Calculated properties

[HSE06 on r2SCAN geometries] Ti-doped α-Ga2O3 (R-3c) with 3.12% of the Ga sites substituted (1.3×10²¹ cm⁻³), periodic array of neutral dopants, undoped r2SCAN lattice, site symmetry 1, no SOC (remark: not checked against measurements; another form is close in energy, and other methods may prefer it): mean energy of the lowest majority-spin Ti d level in the conduction band (above the valence band edge) = 6.44 eV, bottom of the lowest majority-spin Ti d level in the conduction band (above the valence band edge) = 6.38 eV, top of the lowest majority-spin Ti d level in the conduction band (above the valence band edge) = 6.50 eV, filling of the lowest majority-spin Ti d level in the conduction band = 0.0 %, share on Ti of the lowest majority-spin Ti d level in the conduction band = 81 %